Task: estimate the CCSD(T)//ωB97X-D3(BJ) result for the gas-phase dissociative electron attachment e⁻ + Ta(OMe)3 → Ta(OMe)2⁻ + OCH3 (remark: not checked against measurements; a ground state's spin is unsure).
Answer: thermochemical threshold E_th(0 K) 4.50 eV

Q: What does r2SCAN give for a Zn atom (with a share of the trapped electrons; neighbours O at 1.92, 2.04 and 2.37 Å; nearest metal Ga at 2.51 Å; 3.38 Å from the defect) at interstitial H (charge -1; as a hydroxyl; nearest metals Zn at 2.5 Å, Ga at 2.5 Å, Zn at 2.5 Å, Ga at 2.6 Å and Ga at 3.0 Å) in amorphous Ga-Zn-O with Ga:Zn = 1:1 (remark: such values missed their lab check; a learned potential made the glass; metals trap two of the electrons; includes a lasting rearrangement of the glass)?
A: The ⁶⁷Zn C_Q is 30.4 MHz and the asymmetry parameter of the nuclear quadrupole interaction is 0.78.

Q: What does HSE06 give for interstitial oxygen in amorphous gallium zinc oxide (Ga:Zn = 2:1) (mean value over the sites) (remark: a learned potential made the glass; not checked against measurements; it may sooner change its charge at most sites; a lower hop is often missed)?
A: The lowest single-hop barrier (charge 0, the O-O bond passes to another pair of O) is 1.39 eV.

Q: What does r2SCAN give for N on Ge's site next to Si on Ge's site in diamond-cubic Ge (space group Fd-3m) (at the measured lattice, charge -1, Cs symmetry, local vibrational mode: the 5th highest of 5, an asymmetric Ge-Si-Ge stretch)?
A: The change in harmonic wavenumber when the defect's silicon-28 atom is replaced by silicon-30 is -8.2 1/cm and the harmonic ¹⁴N → ¹⁵N isotope shift for the defect N atom is -0.6 1/cm.